DFT results

K2CuSi4O10 (space group P21/m) by r2SCAN meta-GGA → conduction-band density-of-states effective mass 26 m0, electron effective density of states (Nc) at room temperature 3.3e+21 per cm³, energy offset of the next same-spin conduction band 0.00 eV, m*_DOS,h 19 m0, effective density of states in the valence band at room temperature 2e+21 per cm³, energy offset ΔE to the next same-spin valence band 0.00 eV